Simulation summary

| Formula | Case | Method | Remark | Result |
|---|---|---|---|---|
| isolated neutral Au–Pb atom pair | lowest state found, referenced to the free atoms | scalar-relativistic CCSD(T) | not checked against measurements; lacks spin-orbit coupling, which matters here | interaction energy (1.2 Å apart) 169.8 eV; interaction energy (1.3 Å apart) 111.0 eV; interaction energy (1.4 Å apart) 71.80 eV; interaction energy (1.5 Å apart) 46.20 eV; interaction energy (1.6 Å apart) 28.88 eV; interaction energy (1.8 Å apart) 10.08 eV |
| isolated neutral Si–W atom pair | lowest state found, referenced to the free atoms | scalar-relativistic LDA | not checked against measurements | interaction energy (0.6 Å apart) 796.8 eV; interaction energy (0.7 Å apart) 467.1 eV; interaction energy (0.8 Å apart) 288.5 eV |
| isolated neutral Al–Si atom pair | lowest state found, referenced to the free atoms | scalar-relativistic MP2 | not checked against measurements | interaction energy (0.125 Å apart) 9380.9 eV; interaction energy (0.15 Å apart) 6915.2 eV; interaction energy (0.2 Å apart) 4069.9 eV; interaction energy (0.25 Å apart) 2560.0 eV; interaction energy (0.3 Å apart) 1704.3 eV; interaction energy (0.35 Å apart) 1196.8 eV |
| an isolated pair of neutral Be and Ge atoms | lowest electronic state found, relative to the separate atoms | scalar-relativistic MP2 | not checked against measurements | interaction energy (1.4 Å apart) 5.685 eV; interaction energy (1.5 Å apart) 3.496 eV; interaction energy (1.6 Å apart) 1.781 eV; interaction energy (1.8 Å apart) -0.080 eV |
| an isolated pair of neutral Cl and Bi atoms | lowest electronic state found, relative to the separate atoms | scalar-relativistic PBE0 | not checked against measurements; lacks spin-orbit coupling, which matters here | interaction energy (1.6 Å apart) 13.78 eV; interaction energy (1.8 Å apart) 3.663 eV; interaction energy (2 Å apart) -0.836 eV; interaction energy (2.2 Å apart) -2.609 eV |
| isolated neutral Ne–Ge atom pair | lowest state found, referenced to the free atoms | scalar-relativistic ωB97M-V | not checked against measurements | interaction energy (0.15 Å apart) 10679.3 eV; interaction energy (0.2 Å apart) 6136.0 eV; interaction energy (0.25 Å apart) 3931.6 eV; interaction energy (0.3 Å apart) 2586.3 eV; interaction energy (0.35 Å apart) 1749.0 eV; interaction energy (0.4 Å apart) 1220.7 eV |
| isolated neutral P–Cr atom pair | lowest state found, referenced to the free atoms | scalar-relativistic CCSD(T) | not checked against measurements | interaction energy (2 Å apart) -1.811 eV |
| an isolated pair of neutral Si and In atoms | lowest electronic state found, relative to the separate atoms | scalar-relativistic LDA | not checked against measurements | interaction energy (2 Å apart) -0.881 eV; interaction energy (2.2 Å apart) -2.208 eV |
| isolated neutral N–Ti atom pair | lowest state found, referenced to the free atoms | scalar-relativistic MP2 | not checked against measurements | interaction energy (1.4 Å apart) -5.029 eV |
| isolated neutral Br–Pd atom pair | lowest state found, referenced to the free atoms | scalar-relativistic ωB97M-V | not checked against measurements | interaction energy (1.3 Å apart) 43.61 eV; interaction energy (1.4 Å apart) 27.03 eV; interaction energy (1.5 Å apart) 16.37 eV; interaction energy (1.6 Å apart) 9.449 eV; interaction energy (1.8 Å apart) 2.060 eV; interaction energy (2 Å apart) -1.036 eV |
| an isolated pair of neutral In and Te atoms | lowest electronic state found, relative to the separate atoms | scalar-relativistic PBE0 | not checked against measurements | interaction energy (1.4 Å apart) 50.57 eV; interaction energy (1.5 Å apart) 32.99 eV; interaction energy (1.6 Å apart) 21.24 eV; interaction energy (1.8 Å apart) 7.788 eV; interaction energy (2 Å apart) 1.481 eV; interaction energy (2.2 Å apart) -1.328 eV |
| an isolated pair of neutral N and Zr atoms | lowest electronic state found, relative to the separate atoms | scalar-relativistic r2SCAN | not checked against measurements | interaction energy (0.45 Å apart) 803.2 eV; interaction energy (0.5 Å apart) 597.0 eV; interaction energy (0.6 Å apart) 345.3 eV; interaction energy (0.7 Å apart) 201.1 eV |
| isolated neutral Os–Os atom pair | lowest state found, referenced to the free atoms | scalar-relativistic LDA | not checked against measurements; lacks spin-orbit coupling, which matters here | interaction energy (1.1 Å apart) 170.7 eV; interaction energy (1.2 Å apart) 100.5 eV; interaction energy (1.3 Å apart) 57.37 eV; interaction energy (1.4 Å apart) 30.73 eV; interaction energy (1.5 Å apart) 14.49 eV; interaction energy (1.6 Å apart) 4.712 eV |
| an isolated pair of neutral P and K atoms | lowest electronic state found, relative to the separate atoms | scalar-relativistic ωB97M-V | not checked against measurements | interaction energy (0.45 Å apart) 924.6 eV; interaction energy (0.5 Å apart) 691.8 eV; interaction energy (0.6 Å apart) 418.6 eV; interaction energy (0.7 Å apart) 275.5 eV; interaction energy (0.8 Å apart) 188.9 eV; interaction energy (0.9 Å apart) 127.8 eV |
| isolated neutral Se–Kr atom pair | lowest state found, referenced to the free atoms | scalar-relativistic MP2 | not checked against measurements | interaction energy (3.25 Å apart) 0.051 eV; interaction energy (3.5 Å apart) 0.002 eV |
| isolated neutral Ne–Tc atom pair | lowest state found, referenced to the free atoms | scalar-relativistic MP2 | not checked against measurements | interaction energy (0.7 Å apart) 268.9 eV; interaction energy (0.8 Å apart) 162.8 eV; interaction energy (0.9 Å apart) 104.5 eV; interaction energy (1 Å apart) 68.93 eV; interaction energy (1.1 Å apart) 45.86 eV; interaction energy (1.2 Å apart) 30.51 eV |
| isolated neutral Li–Lu atom pair | lowest state found, referenced to the free atoms | scalar-relativistic r2SCAN | not checked against measurements | interaction energy (1.5 Å apart) 4.551 eV; interaction energy (1.6 Å apart) 3.190 eV; interaction energy (1.8 Å apart) 1.509 eV; interaction energy (2 Å apart) 0.560 eV; interaction energy (2.2 Å apart) 0.023 eV; interaction energy (2.4 Å apart) -0.238 eV |
| isolated neutral Xe–Pb atom pair | lowest state found, referenced to the free atoms | scalar-relativistic PBE0 | not checked against measurements; lacks spin-orbit coupling, which matters here | interaction energy (2 Å apart) 9.988 eV; interaction energy (2.2 Å apart) 4.908 eV; interaction energy (2.4 Å apart) 2.299 eV; interaction energy (2.6 Å apart) 0.981 eV; interaction energy (2.8 Å apart) 0.341 eV; interaction energy (3 Å apart) 0.052 eV |
| isolated neutral Ti–Ti atom pair | lowest state found, referenced to the free atoms | scalar-relativistic LDA | not checked against measurements | interaction energy (0.2 Å apart) 9201.9 eV; interaction energy (0.25 Å apart) 5753.8 eV; interaction energy (0.3 Å apart) 3749.5 eV; interaction energy (0.35 Å apart) 2517.3 eV; interaction energy (0.4 Å apart) 1746.6 eV; interaction energy (0.45 Å apart) 1255.9 eV |
| an isolated pair of neutral K and Y atoms | lowest electronic state found, relative to the separate atoms | scalar-relativistic LDA | not checked against measurements | interaction energy (0.25 Å apart) 8027.7 eV; interaction energy (0.3 Å apart) 5269.4 eV; interaction energy (0.35 Å apart) 3671.5 eV; interaction energy (0.4 Å apart) 2586.8 eV; interaction energy (0.45 Å apart) 1833.8 eV; interaction energy (0.5 Å apart) 1340.5 eV |
| isolated neutral Cl–Kr atom pair | lowest state found, referenced to the free atoms | scalar-relativistic ωB97M-V | not checked against measurements | interaction energy (0.2 Å apart) 11274.0 eV; interaction energy (0.25 Å apart) 6908.0 eV; interaction energy (0.3 Å apart) 4496.3 eV; interaction energy (0.35 Å apart) 3096.3 eV; interaction energy (0.4 Å apart) 2234.7 eV; interaction energy (0.45 Å apart) 1644.6 eV |
| isolated neutral Ca–Tc atom pair | lowest state found, referenced to the free atoms | scalar-relativistic LDA | not checked against measurements | interaction energy (0.25 Å apart) 9035.9 eV; interaction energy (0.3 Å apart) 5999.2 eV; interaction energy (0.35 Å apart) 4104.7 eV; interaction energy (0.4 Å apart) 2841.8 eV; interaction energy (0.45 Å apart) 2036.7 eV; interaction energy (0.5 Å apart) 1500.1 eV |
| isolated neutral Ag–Re atom pair | lowest state found, referenced to the free atoms | scalar-relativistic r2SCAN | not checked against measurements | interaction energy (0.4 Å apart) 7889.4 eV; interaction energy (0.45 Å apart) 5449.5 eV; interaction energy (0.5 Å apart) 3861.6 eV; interaction energy (0.6 Å apart) 2092.3 eV; interaction energy (0.7 Å apart) 1198.0 eV; interaction energy (0.8 Å apart) 698.3 eV |
| isolated neutral Li–Br atom pair | lowest state found, referenced to the free atoms | scalar-relativistic r2SCAN | not checked against measurements | interaction energy (1.4 Å apart) 2.609 eV; interaction energy (1.5 Å apart) 0.115 eV; interaction energy (1.6 Å apart) -1.604 eV; interaction energy (1.8 Å apart) -3.513 eV |